Within HISS, the (100) surface of Co2Ge3O8 [C2/m] (4.8 Å film) is found to have a conduction band minimum below the vacuum level of 2.03 eV.
An indium substitutional on germanium (In_{Ge}) in orthorhombic copper germanium sulfide [#44] (1/5 substitution) was studied in DFT (LDA), where its density of states within about 0.4 eV of the Fermi energy equals 0.239 states/eV per atom.